Calculated properties

The initial uptake of tricarbonyl(trimethylenemethane)ruthenium after the inhibitor N,N-dimethylaniline (100 Pa; a full layer wherever it stays) on bare Ru(0001) versus methylated amorphous SiO2 (a model of SiOCH), with 2.8 Si-CH3 and 1.4 OH per nm² (precursor at 10 Pa) was studied in transition-state theory on rev-vdW-DF2//r2SCAN+rVV10 (no better than guessing on published processes) (remark: this method missed its lab check on sticking probabilities; first steps on ideal surfaces, not a film's selectivity; one patch of a glass that a learned potential made; the limits are for a further step that takes 1 s or no time; the slab may have a lower form; this approach missed its lab check on selectivity; uptake on Ru(0001) is rough; uptake on SiOCH may be too low), where its lower limit of log10 of the uptake rate on Ru(0001) over that on SiOCH (250 °C) equals -4.8, its lower limit of log10 of the uptake rate on Ru(0001) over that on SiOCH (350 °C) equals -4.1, its upper limit of log10 of the uptake rate on Ru(0001) over that on SiOCH (250 °C) equals -2.4 and its upper limit of log10 of the uptake rate on Ru(0001) over that on SiOCH (350 °C) equals 0.1.